Simulation summary

mBEEF gives LaYZn2In2 in P-3m1 an average DOS within approximately ±0.2 eV of the Fermi level of 0.557 states/eV per atom.

r2SCAN meta-GGA predicts that HfV3N2 in Amm2 (on the lattice of HfZr3N2) (remark: doubtful) has an average DOS within approximately ±0.2 eV of the Fermi level of 0.575 states/eV per atom, a spin polarization around the Fermi energy of 62.08 % and a highest spin moment of any atom of 1.870 Bohr magnetons.

DFT-LDA gives ZrIrRhIn in I-4m2 an average DOS within approximately ±0.2 eV of the Fermi level of 0.268 states/eV per atom and a Fermi velocity averaged over the Fermi surface of 7.228 10⁵ m/s.

DFT (PBEsol) predicts that YPd2Al3 in P6/mmm (on the lattice of YCu2Al3) has an average DOS within approximately ±0.2 eV of the Fermi level of 0.415 states/eV per atom, a ħω_p (directional average) of 5.524 eV, a basal-plane Drude plasma energy ħω_p of 5.373 eV, a ħω_p,c of 5.813 eV, a mean ρ0 × λ over crystal directions of 11.54 10⁻¹⁶ Ω m² and an ab-plane ρ × λ of 11.55 10⁻¹⁶ Ω m².

r2SCAN-L gives Cu6Ga2N in Fm-3m (remark: doubtful) an average DOS within approximately ±0.2 eV of the Fermi level of 0.403 states/eV per atom.

DFT (PBEsol) gives Ru4Al3Ge in Pmmm an average DOS within approximately ±0.2 eV of the Fermi level of 0.687 states/eV per atom, an arithmetic mean of the Voigt and Reuss shear moduli of 115.7 GPa, a polycrystalline Young's modulus (Hill) of 296.7 GPa, a Poisson's ratio νH in the Hill approximation of 0.282, a polycrystalline P-wave velocity of 6.590 km/s and a vt (polycrystal) of 3.631 km/s.

HISS gives SrGa3Si in I4mm (remark: doubtful) an average DOS within approximately ±0.2 eV of the Fermi level of 0.175 states/eV per atom.

rev-vdW-DF2 predicts that W2MoC2Si in Amm2 has an average DOS within approximately ±0.2 eV of the Fermi level of 0.428 states/eV per atom.

DFT (PBEsol) predicts that La2PtPdP2 in P-6m2 (+2% biaxial strain in the (0001) plane, other dimensions held) has an average DOS within approximately ±0.2 eV of the Fermi level of 0.306 states/eV per atom, a strain energy of 15.90 meV/atom and a direction-averaged in-plane stress σip (positive for tension) of 5.922 GPa.

r2SCAN+rVV10+SOC gives TaNb3Mo2C3 in P3m1 an average DOS within approximately ±0.2 eV of the Fermi level of 0.370 states/eV per atom.

MS1 predicts that AgCu2 in Immm has an average DOS within approximately ±0.2 eV of the Fermi level of 0.271 states/eV per atom and a Fermi velocity averaged over the Fermi surface of 10.78 10⁵ m/s.

HSE06 hybrid DFT predicts that MgIrAgIn in F-43m has an average DOS within approximately ±0.2 eV of the Fermi level of 0.338 states/eV per atom, a Fermi velocity averaged over the Fermi surface of 9.526 10⁵ m/s, an arithmetic mean of the Voigt and Reuss shear moduli of 33.79 GPa, a polycrystalline Young's modulus (Hill) of 92.92 GPa, a C11 of 136.0 GPa and a C12 of 117.7 GPa.

DFT (PBEsol) predicts that Sn2Si7C in R3m (under biaxial strain of +0.75% in the (0001) plane) has an average DOS within approximately ±0.2 eV of the Fermi level of 0.118 states/eV per atom, a strain energy of 1.254 meV/atom and a direction-averaged in-plane stress σip (positive for tension) of 1.266 GPa.

PBEsol+SOC predicts that Eu2Cu2In in Immm has an average DOS within approximately ±0.2 eV of the Fermi level of 1.754 states/eV per atom, a highest spin moment of any atom of 6.490 Bohr magnetons and a max. abs. orbital moment on a single atom of 0.367 Bohr magnetons.

r2SCAN meta-GGA predicts that MoSn2Se6 in C2/m has an average DOS within approximately ±0.2 eV of the Fermi level of 0.276 states/eV per atom, a spin polarization around the Fermi energy of 64.64 % and a highest spin moment of any atom of 1.684 Bohr magnetons.

r2SCAN meta-GGA gives LiSr2NS in P4/mmm (in the LiCa2NS lattice) an average DOS within approximately ±0.2 eV of the Fermi level of 0.054 states/eV per atom.

DFT (PBEsol) gives Hf2RhAu3 in P4mm an average DOS within approximately ±0.2 eV of the Fermi level of 0.450 states/eV per atom, an arithmetic mean of the Voigt and Reuss shear moduli of 38.85 GPa, a polycrystalline Young's modulus (Hill) of 108.9 GPa, a C11 of 202.7 GPa, a C12 of 200.2 GPa and a C13 of 137.6 GPa.

r2SCAN meta-GGA gives NbRh in P2/m (under 3 GPa pressure) an average DOS within approximately ±0.2 eV of the Fermi level of 0.949 states/eV per atom.

r2SCAN+rVV10 predicts that ZrMoNiSi3 in Amm2 has an average DOS within approximately ±0.2 eV of the Fermi level of 0.438 states/eV per atom.

r2SCAN meta-GGA predicts that PdIn2 in Fm-3m has an average DOS within approximately ±0.2 eV of the Fermi level of 0.366 states/eV per atom, a Fermi velocity averaged over the Fermi surface of 12.18 10⁵ m/s, an arithmetic mean of the Voigt and Reuss shear moduli of 27.03 GPa, a polycrystalline Young's modulus (Hill) of 73.69 GPa, a C11 of 123.0 GPa and a C12 of 72.95 GPa.

DFT (PBEsol) predicts that CuNiGaAl in P4mm (in the PdNiGaAl lattice) has an average DOS within approximately ±0.2 eV of the Fermi level of 0.253 states/eV per atom, a Fermi velocity averaged over the Fermi surface of 8.234 10⁵ m/s, a ħω_p (directional average) of 6.555 eV, a basal-plane Drude plasma energy ħω_p of 6.865 eV, a ħω_p,c of 5.884 eV and a mean ρ0 × λ over crystal directions of 10.82 10⁻¹⁶ Ω m².

SCAN+rVV10 predicts that LuAl in Pm-3m has an average DOS within approximately ±0.2 eV of the Fermi level of 0.358 states/eV per atom and a Fermi velocity averaged over the Fermi surface of 6.757 10⁵ m/s.

DFT (PBEsol) gives Hf3Ru in Immm an average DOS within approximately ±0.2 eV of the Fermi level of 0.875 states/eV per atom and a Fermi velocity averaged over the Fermi surface of 3.435 10⁵ m/s.

SCAN gives HfAuZn2 in F-43m an average DOS within approximately ±0.2 eV of the Fermi level of 0.311 states/eV per atom and a Fermi velocity averaged over the Fermi surface of 7.368 10⁵ m/s.

DFT (PBEsol) gives ZrTiAg in I4mm (-1% uniaxial strain along [100]) an average DOS within approximately ±0.2 eV of the Fermi level of 0.790 states/eV per atom, a Fermi velocity averaged over the Fermi surface of 3.082 10⁵ m/s, a strain energy of 0.709 meV/atom and a σ_uniaxial (tensile > 0) of -1.026 GPa.

MS0 gives RuAl in P4/mmm an average DOS within approximately ±0.2 eV of the Fermi level of 0.771 states/eV per atom and a Fermi velocity averaged over the Fermi surface of 5.695 10⁵ m/s.

HSE06 hybrid DFT predicts that antiperovskite Ce3InN has an average DOS within approximately ±0.2 eV of the Fermi level of 0.352 states/eV per atom, a spin polarization around the Fermi energy of -0.90 % and a highest spin moment of any atom of 0.963 Bohr magnetons.

revTPSS predicts that CaLaSe2 in P4/mmm has an average DOS within approximately ±0.2 eV of the Fermi level of 0.330 states/eV per atom and a Fermi velocity averaged over the Fermi surface of 7.120 10⁵ m/s.

r2SCAN+D3(BJ)-ATM gives Ag5Sn in R32 (+2.4% biaxial strain in the (10-10) plane) an average DOS within approximately ±0.2 eV of the Fermi level of 0.255 states/eV per atom, a strain energy of 8.204 meV/atom and a direction-averaged in-plane stress σip (positive for tension) of 3.032 GPa.

PBEsol+SOC gives AgZn2GaO4 in I-42m an average DOS within approximately ±0.2 eV of the Fermi level of 0.203 states/eV per atom.

GAM gives TaPd5 in Cmmm (+2.4% biaxial strain in the (010) plane) an average DOS within approximately ±0.2 eV of the Fermi level of 0.581 states/eV per atom, a strain energy of 10.47 meV/atom and a direction-averaged in-plane stress σip (positive for tension) of 4.129 GPa.

mBEEF gives Y2Sc2Se3S in Pm (under biaxial strain of -3% in the (001) plane) an average DOS within approximately ±0.2 eV of the Fermi level of 0.259 states/eV per atom, a strain energy of 17.86 meV/atom and a direction-averaged in-plane stress σip (positive for tension) of -4.133 GPa.